Simulation summary

At the r²SCAN level, intermetallic LaCoGa5 (P4/mmm) shows a volume of 18.5 Å3/atom.
At the r²SCAN level, intermetallic Mg2Zn3Ga3 (Pmmm) (remark: metallic, and in good metals electrons carry most of the heat) shows a bulk/shear modulus ratio of 2.78, a longitudinal sound velocity of 4.14 km/s, a transverse acoustic velocity of 2.04 km/s, a Debye velocity of 2.29 km/s, a Debye temperature θD of 268 K and a κ_min of 0.70 W m-1 K-1.
At the r²SCAN level, barium tin germanide (Ba8Sn2Ge) (C2/m) shows a formation energy from the elements of -0.53 eV/atom.
At the r²SCAN level, cesium barium neptunium oxide (CsBa2NpO5) (Immm) shows a net spin moment of 0.00 μB per atom.
According to r²SCAN, intermetallic TiV2Ir9 (P4/mmm) has a computed band gap with SOC of 0.00 eV.
At the r²SCAN level, scandium hafnium tantalum nitride (Sc3Hf2TaN6) (C2/m) shows an occupation n_3d per Sc atom of 1.6, a centre of gravity of the occupied Sc 3d states with respect to the Fermi energy of -4.22 eV, an occupation n_5d per Hf atom of 2.3, a centre of gravity of the occupied Hf 5d states with respect to the Fermi energy of -4.92 eV, an occupation n_5d per Ta atom of 3.2 and a centre of gravity of the occupied Ta 5d states with respect to the Fermi energy of -4.38 eV.
At the r2SCAN shifted to the HSE06 gap level, thallium silver gold fluoride (TlAg2AuF8) (P-1) shows a principal refractive index at 589 nm (47° from a) of 1.77, an index of refraction at 589 nm along a principal axis tilted 30° from b of 2.15 and a principal refractive index at 589 nm (44° from a) of 2.20.
According to r²SCAN, intermetallic Ba2Au6GaAl (C2/m) has a hyperbolic window width of 0.00 eV and an average interband ε₂ between 800 and 2500 nm of 36.
According to r2SCAN+rVV10 shifted to the HSE06 gap, gold gallium chloride (AuGa2Cl8) (C2/m) has a RI at 589 nm (33° from the c axis) of 1.78, a b-axis refractive index at 589 nm of 1.84 and a principal refractive index at 589 nm (34° from a) of 2.02.
According to r2SCAN+U+rVV10, CoAsO4 (C2/m) has a volume of 10.2 Å3/atom.
At the r2SCAN+rVV10 level, Eu4AsSe3 (I4/mmm) shows a wavelength of the reflectance dip of 690 nm and a dip reflectivity R_dip of 20 %.
According to r2SCAN shifted to the HSE06 gap, Na4H3Cl (R-3m) has a static refractive index n(0) of 1.64, an ε∞ of 2.69, a n at 589 nm of 1.68, a birefringence in the long-wavelength limit of 0.008, a double refraction for 589 nm light of 0.012 and an Abbe number (νd) of 22.